{"formula": "yttrium oxyorthosilicate", "sg": "Pnma, #62", "xc": "r²SCAN", "electron density of states mass [m_e]": 0.69, "effective density of conduction states at 300 K [per cm³]": 1.4e+19, "distance to the next conduction band [eV]": 0.19, "hole mass [m_e]": 3.2, "hole density of states mass [m_e]": 8.9, "effective density of valence states at 300 K [per cm³]": 6.7e+20}
{"formula": "Fr2NbIBr5", "sg": "I4mm, #107", "xc": "r²SCAN+rVV10", "electron density of states mass [m_e]": 1.5, "effective density of conduction states at 300 K [per cm³]": 4.6e+19, "distance to the next conduction band of its spin [eV]": 0.02, "distance to the conduction bottom of the other spin [eV]": 0.45, "hole mass [m_e]": 2.0, "hole density of states mass [m_e]": 1.2}
{"formula": "Zn2Fe3CrO8", "sg": "R-3m, #166", "xc": "r²SCAN+U", "electron density of states mass [m_e]": 4.3, "effective density of conduction states at 300 K [per cm³]": 2.3e+20, "distance to the next conduction band of its spin [eV]": 0.00, "distance to the conduction bottom of the other spin [eV]": 1.61, "hole mass [m_e]": 3.0, "hole density of states mass [m_e]": 4.2}
{"formula": "CdScNpO6", "sg": "P-31c, #163", "xc": "r²SCAN", "electron density of states mass [m_e]": 29, "effective density of conduction states at 300 K [per cm³]": 3.9e+21, "distance to the next conduction band [eV]": 0.00, "hole mass [m_e]": 2.3, "hole density of states mass [m_e]": 5.9, "effective density of valence states at 300 K [per cm³]": 3.6e+20}
{"formula": "CsCuInP6O18", "sg": "P-1", "xc": "r²SCAN", "electron density of states mass [m_e]": 7.1, "effective density of conduction states at 300 K [per cm³]": 4.7e+20, "distance to the next conduction band of its spin [eV]": 2.89, "distance to the conduction bottom of the other spin [eV]": 2.46, "hole density of states mass [m_e]": 13, "effective density of valence states at 300 K [per cm³]": 1.2e+21}
{"formula": "KTl2YCl6", "sg": "P21/c", "xc": "r²SCAN+rVV10", "electron density of states mass [m_e]": 1.9, "effective density of conduction states at 300 K [per cm³]": 6.4e+19, "distance to the next conduction band [eV]": 0.00, "hole mass [m_e]": 3.8, "hole density of states mass [m_e]": 5.5, "effective density of valence states at 300 K [per cm³]": 3.3e+20}
{"formula": "Ag6MgF8", "sg": "R-3, #148", "xc": "r²SCAN", "electron density of states mass [m_e]": 0.51, "effective density of conduction states at 300 K [per cm³]": 9.2e+18, "distance to the next conduction band [eV]": 4.35, "hole mass [m_e]": 14, "hole density of states mass [m_e]": 23, "effective density of valence states at 300 K [per cm³]": 2.7e+21}
{"formula": "Cu2FeAlO4", "sg": "P-3m1, #164", "xc": "r²SCAN+U", "electron density of states mass [m_e]": 3.9, "effective density of conduction states at 300 K [per cm³]": 2e+20, "distance to the next conduction band of its spin [eV]": 0.11, "hole mass [m_e]": 5.0, "hole density of states mass [m_e]": 17, "effective density of valence states at 300 K [per cm³]": 1.7e+21}
{"formula": "AuAl5Te8", "sg": "P-42m", "xc": "r²SCAN+rVV10", "electron density of states mass [m_e]": 0.63, "effective density of conduction states at 300 K [per cm³]": 1.3e+19, "distance to the next conduction band [eV]": 0.00, "hole mass [m_e]": 0.76, "hole density of states mass [m_e]": 2.6, "effective density of valence states at 300 K [per cm³]": 1.1e+20}
{"formula": "CsGeP", "sg": "P63mc", "xc": "r²SCAN+rVV10", "electron density of states mass [m_e]": 1.9, "effective density of conduction states at 300 K [per cm³]": 6.6e+19, "distance to the next conduction band [eV]": 0.00, "hole mass [m_e]": 0.40, "hole density of states mass [m_e]": 0.90, "effective density of valence states at 300 K [per cm³]": 2.2e+19}
{"formula": "ordered CsSn0.5Ge0.5Br3", "sg": "Fm-3m, #225", "xc": "r²SCAN+rVV10", "electron density of states mass [m_e]": 0.76, "effective density of conduction states at 300 K [per cm³]": 1.7e+19, "distance to the next conduction band [eV]": 0.00, "hole mass [m_e]": 0.056, "hole density of states mass [m_e]": 0.050, "effective density of valence states at 300 K [per cm³]": 2.8e+17}
{"formula": "Li2Y2US6", "sg": "C2/m, #12", "xc": "r²SCAN", "electron density of states mass [m_e]": 10, "effective density of conduction states at 300 K [per cm³]": 8.1e+20, "distance to the next conduction band of its spin [eV]": 0.18, "hole mass [m_e]": 42, "hole density of states mass [m_e]": 17, "effective density of valence states at 300 K [per cm³]": 1.7e+21}